WC predicts that NaBiTi2O6 (C2/c) (remark: doubtful: it includes the strain energy of another functional's geometry) has an enthalpy of formation of -2.44 eV atom⁻¹.
r2SCAN+D3(BJ) gives C6F4I2 (P21/c) an enthalpy of formation of -0.60 eV atom⁻¹.
DFT-HSE06 predicts that Nb₃Ru₂Mo₄ (P3̄m1) has an enthalpy of formation of 0.02 eV atom⁻¹.
DFT-PBEsol gives LaTlSeTe (R3m) an enthalpy of formation of -1.24 eV atom⁻¹.
PET-OMat-S (machine-learned potential) gives Co3Zn2Si (P-3m1) an enthalpy of formation of -0.24 eV atom⁻¹.
DFT-HSE06 gives Ge₂Si₇C (R3m) (remark: doubtful: it includes the strain energy of another functional's geometry) an enthalpy of formation of 0.22 eV atom⁻¹.
DFT (LDA) gives Y₄Sc₃ (I4/mmm) an enthalpy of formation of 0.05 eV atom⁻¹.
DFT-HSE06 gives Ba2InO3Br (P4/nmm) (remark: doubtful: it includes the strain energy of another functional's geometry) an enthalpy of formation of -2.35 eV atom⁻¹.
WC predicts that WV₂C (Cmcm) (remark: doubtful: it includes the strain energy of another functional's geometry) has an enthalpy of formation of -0.30 eV atom⁻¹.
MACE-MPA-0 (machine-learned potential) predicts that Cr₂Co₂C (R3̄m) has an enthalpy of formation of 0.05 eV atom⁻¹.
DFT-r2SCAN gives Zr₃N₂ (R3̄c) an enthalpy of formation of -1.62 eV atom⁻¹.
PET-OMAD-S (machine-learned potential) predicts that ordered AlTe₀.₅S₀.₅ (P4/mmm) has an enthalpy of formation of -0.32 eV atom⁻¹.